Computed values

r2SCAN+rVV10 predicts that the reaction O-H* + Ta(NMe2)5 → O-Ta(NMe2)4* + HNMe2 (first ligand exchange) on hydroxylated m-ZrO₂(001) with 7.5 bridging OH groups per nm² (1.07 nm² surface cell) (remark: crowded by its periodic images) has a Bader charge of the reacting H atom at the transition state of 0.59 e, a Bader charge of the reacting Ta atom at the transition state of 2.72 e and a Bader charge of the reacting N atom at the transition state of -1.22 e.
r2SCAN+rVV10 predicts that the reaction Si-N-H* + WF6 → Si-N-WF5* + HF (next cycle's ligand exchange; following N-H* + SiCl4 → N-SiCl3* + HCl and then N-SiCl3* + NH3 → N-SiCl2(NH2)* + HCl and then N-SiCl2(NH2)* + NH3 → N-SiCl(NH2)2* + HCl and then N-SiCl(NH2)2* + NH3 → N-Si(NH2)3* + HCl; the grafted Si is bonded to one NH of the surface) on (0001) surface of β-Si₃N₄ covered with NH₂ (6.0 nm⁻²) and NH (6.0 nm⁻²) (1.50 nm² supercell) (remark: charges from the smooth valence density) has a Bader charge on the reacting H atom in the transition state of 0.62 e, a Bader charge on the reacting W atom in the transition state of 3.24 e and a Bader charge on the reacting F atom in the transition state of -0.75 e.